Within MACE-MPA-0 (machine-learned potential), rock-salt GaAs in Fm-3m, No. 225 is found to have a formation energy of -0.1 eV/atom. In the lab, GaAs (zincblende, F-43m) shows a formation enthalpy of -74 kJ/mol.